DFT results

DFT (r2SCAN) predicts that hexagonal Cu₃Zn in P6₃/mmc has a calculated band gap of 0.0 eV.

DFT (r2SCAN) gives monoclinic Rb₂HOBr in P2₁/m (-1% strain applied along the [001] axis) a volume of 26 Å³/atom.

MACE-MPA-0 (machine-learned potential) gives cubic MoZn₄ in Im3̄m a volume of 21 Å³/atom.

GW (G0W0@r²SCAN) gives SrMg2Bi2 in I4/mmm (-2% biaxial strain in the (001) plane) a calculated band gap of 0.7 eV.

hybrid DFT (HSE06) predicts that trigonal MgLaAlPb₂ in P3m1 has a calculated band gap of 0.0 eV.

rev-vdW-DF2 predicts that Cd2PtAg in P4/mmm (remark: doubtful) has a mean Fermi velocity of 9.441 10⁵ m/s.

DFT (r2SCAN) predicts that orthorhombic Ta₄Nb₄MnFe in Cmmm has a mean distance from Fe to its 8 nearest neighbours of 2.699 Å.

DFT (PBEsol) gives In2Ga2Al3Sb7 in R3m a bulk modulus of 49 GPa.

hybrid DFT (HSE06) gives rhombohedral EuNi₃ in R3̄m (remark: doubtful: the cells may be in different spin or electronic states, so their differences needn't come from the stated change) a density of states within about 0.2 eV of the Fermi level of 0.555 states/eV per atom.

PBEsol+D3 gives triclinic ZnIn₃AsS₄ in P1 a calculated smallest direct gap of 1.246 eV.

hybrid DFT (HSE06) gives monoclinic Sn₂Si₈GeC in Cm a longitudinal speed of sound in a polycrystal of 6.932 km/s, a transverse speed of sound in a polycrystal of 4.149 km/s and an elastic Debye temperature of 499.0 K.

r²SCAN+D3(BJ)-ATM gives tetragonal LaHfTaO₆ in P4₂nm a formation energy of -3.5 eV/atom.

DFT (PBEsol) predicts that tetragonal BaMgPt₂Si in I4̄m2 has a formation energy of -0.7 eV/atom.

DFT (PBEsol) gives monoclinic Ga₂AlN₂As in Cm a formation energy of -0.5 eV/atom.

DFT (r2SCAN) predicts that monoclinic gallium niobate in C2/m has a lowest optical phonon at the zone centre (negative if imaginary) of 110.9 cm⁻¹, a mean electronic relative permittivity of 4.213 and a long-wavelength refractive index (mean over directions) of 2.053.

DD-PBE0 gives orthorhombic aluminum niobate in Cmmm a calculated smallest direct gap of 3.304 eV.